crystal; symmetry; theory; result
Co3 Pt7; C2/m; r2SCAN; "crystal elongation from the Wulff construction 1.009; flatness of the equilibrium crystal habit 1; mean specific surface energy of the Wulff polyhedron 1.80 J/m^2; E_f of a 5 nm nanoparticle 0.089 eV per atom; Wulff shape sphericity Ψ 0.91"
Al3 C4 Zr2; P6₃/mmc; r2SCAN; "crystal elongation from the Wulff construction 1; flatness of the equilibrium crystal habit 1.16; mean specific surface energy of the Wulff polyhedron 2.07 J/m^2; E_f of a 5 nm nanoparticle -0.398 eV per atom"
Ac4 As1 Te3; Cmmm; r²SCAN+rVV10; "crystal elongation from the Wulff construction 1.02; flatness of the equilibrium crystal habit 1; relative area of the most exposed facet family in the Wulff construction 64 %; mean specific surface energy of the Wulff polyhedron 0.647 J/m^2; E_f of a 5 nm nanoparticle -1.595 eV per atom"
In1 O1 Sc1; R3̄m; r2SCAN; "crystal elongation from the Wulff construction 1.07; flatness of the equilibrium crystal habit 1; relative area of the most exposed facet family in the Wulff construction 79 %; mean specific surface energy of the Wulff polyhedron 0.68 J/m^2; E_f of a 5 nm nanoparticle -2.112 eV per atom; Wulff shape sphericity Ψ 0.85"
B2 Ni1 Ti2; Cmmm; r2SCAN; "crystal elongation from the Wulff construction 1.04; flatness of the equilibrium crystal habit 1.07; relative area of the most exposed facet family in the Wulff construction 37 %; mean specific surface energy of the Wulff polyhedron 2.788 J/m^2; E_f of a 5 nm nanoparticle -0.573 eV per atom; Wulff shape sphericity Ψ 0.94"
gadolinium chromite; Pnma; r2SCAN; "crystal elongation from the Wulff construction 1.01; flatness of the equilibrium crystal habit 1.03; mean specific surface energy of the Wulff polyhedron 1.679 J/m^2; E_f of a 5 nm nanoparticle -3.001 eV per atom"
Cu1 Mn1 Zr4; P4/mcc; r2SCAN; "crystal elongation from the Wulff construction 1.015; flatness of the equilibrium crystal habit 1"
Ga2BiP; I-42d; r²SCAN+rVV10; "crystal elongation from the Wulff construction 1.04; flatness of the equilibrium crystal habit 1; relative area of the most exposed facet family in the Wulff construction 51 %; mean specific surface energy of the Wulff polyhedron 0.721 J/m^2; E_f of a 5 nm nanoparticle -0.057 eV per atom; Wulff shape sphericity Ψ 0.95"
La5Cu2; C2/c; r2SCAN; "crystal elongation from the Wulff construction 1; flatness of the equilibrium crystal habit 1.076; relative area of the most exposed facet family in the Wulff construction 16 %; mean specific surface energy of the Wulff polyhedron 0.85 J/m^2; E_f of a 5 nm nanoparticle 0.129 eV per atom; Wulff shape sphericity Ψ 0.96"
In4 Ni1 Sr1; Cmcm; r²SCAN+rVV10; "crystal elongation from the Wulff construction 1.01; flatness of the equilibrium crystal habit 1.004; relative area of the most exposed facet family in the Wulff construction 32 %; mean specific surface energy of the Wulff polyhedron 0.98 J/m^2; E_f of a 5 nm nanoparticle -0.228 eV per atom; Wulff shape sphericity Ψ 0.96"
Cd2 O5 U1; C2/c; r2SCAN; "crystal elongation from the Wulff construction 1.07; flatness of the equilibrium crystal habit 1; relative area of the most exposed facet family in the Wulff construction 49 %; mean specific surface energy of the Wulff polyhedron 0.732 J/m^2; E_f of a 5 nm nanoparticle -2.193 eV per atom; Wulff shape sphericity Ψ 0.88"
As1 Nb1 Si1; P4/nmm; r2SCAN; "crystal elongation from the Wulff construction 1; flatness of the equilibrium crystal habit 1.79; relative area of the most exposed facet family in the Wulff construction 37.5 %; mean specific surface energy of the Wulff polyhedron 1.44 J/m^2; E_f of a 5 nm nanoparticle -0.446 eV per atom; Wulff shape sphericity Ψ 0.88"
Nb1 O12 Y6; R3̄; r2SCAN; "crystal elongation from the Wulff construction 1.01; flatness of the equilibrium crystal habit 1; relative area of the most exposed facet family in the Wulff construction 74 %; mean specific surface energy of the Wulff polyhedron 0.88 J/m^2; E_f of a 5 nm nanoparticle -3.508 eV per atom; Wulff shape sphericity Ψ 0.85"
α-BaHf(PO₄)₂; -; r2SCAN; "crystal elongation from the Wulff construction 1; flatness of the equilibrium crystal habit 1.48; relative area of the most exposed facet family in the Wulff construction 53 %; mean specific surface energy of the Wulff polyhedron 0.75 J/m^2; E_f of a 5 nm nanoparticle -3.006 eV per atom; Wulff shape sphericity Ψ 0.862"
Ca3 P4 Zn2; C2/m; r2SCAN; "crystal elongation from the Wulff construction 1.11; flatness of the equilibrium crystal habit 1.114; relative area of the most exposed facet family in the Wulff construction 22 %; mean specific surface energy of the Wulff polyhedron 0.78 J/m^2; E_f of a 5 nm nanoparticle -0.887 eV per atom; Wulff shape sphericity Ψ 0.92"
B1 Pt2 Y1; P6₂22; r2SCAN; "crystal elongation from the Wulff construction 1.11; flatness of the equilibrium crystal habit 1; mean specific surface energy of the Wulff polyhedron 1.82 J/m^2; E_f of a 5 nm nanoparticle -0.872 eV per atom; Wulff shape sphericity Ψ 0.98"
Ge3 Hf3 Ta2; P6₃/mcm; r2SCAN; "crystal elongation from the Wulff construction 1.01; flatness of the equilibrium crystal habit 1; relative area of the most exposed facet family in the Wulff construction 41.9 %; mean specific surface energy of the Wulff polyhedron 2.07 J/m^2; E_f of a 5 nm nanoparticle -0.369 eV per atom; Wulff shape sphericity Ψ 0.95"
Lu₂CH₂; P3̄m1; r2SCAN; "crystal elongation from the Wulff construction 1; flatness of the equilibrium crystal habit 1.82; relative area of the most exposed facet family in the Wulff construction 60 %; mean specific surface energy of the Wulff polyhedron 0.89 J/m^2; E_f of a 5 nm nanoparticle -0.612 eV per atom; Wulff shape sphericity Ψ 0.80"
Al1 Tc2 Ti3; P4/mmm; r2SCAN; "crystal elongation from the Wulff construction 1; flatness of the equilibrium crystal habit 1.2; relative area of the most exposed facet family in the Wulff construction 22.1 %; mean specific surface energy of the Wulff polyhedron 2.42 J/m^2; E_f of a 5 nm nanoparticle -0.294 eV per atom; Wulff shape sphericity Ψ 0.95"
S2 Sc4 Se1; R3̄m; r2SCAN; "crystal elongation from the Wulff construction 1.13; flatness of the equilibrium crystal habit 1; relative area of the most exposed facet family in the Wulff construction 97 %; mean specific surface energy of the Wulff polyhedron 0.722 J/m^2; E_f of a 5 nm nanoparticle -1.594 eV per atom; Wulff shape sphericity Ψ 0.81"
Ba1 Pd5 Si12; C2/m; r2SCAN; "crystal elongation from the Wulff construction 1.03; flatness of the equilibrium crystal habit 1.236; relative area of the most exposed facet family in the Wulff construction 21 %; mean specific surface energy of the Wulff polyhedron 0.95 J/m^2; E_f of a 5 nm nanoparticle -0.143 eV per atom; Wulff shape sphericity Ψ 0.95"
Bi1 Sc2 Se1; R3̄m; r2SCAN; "crystal elongation from the Wulff construction 1.02; flatness of the equilibrium crystal habit 1; relative area of the most exposed facet family in the Wulff construction 100 %; mean specific surface energy of the Wulff polyhedron 0.45 J/m^2; E_f of a 5 nm nanoparticle -1.192 eV per atom; Wulff shape sphericity Ψ 0.81"
Ba2 Mg1 O3; C2/c; r2SCAN; "crystal elongation from the Wulff construction 1.077; flatness of the equilibrium crystal habit 1.13; relative area of the most exposed facet family in the Wulff construction 25 %; mean specific surface energy of the Wulff polyhedron 0.74 J/m^2; E_f of a 5 nm nanoparticle -2.694 eV per atom; Wulff shape sphericity Ψ 0.92"
Y8ZrN6; R-3; r²SCAN+rVV10; "crystal elongation from the Wulff construction 1; flatness of the equilibrium crystal habit 1.138; mean specific surface energy of the Wulff polyhedron 1.33 J/m^2; E_f of a 5 nm nanoparticle -1.380 eV per atom"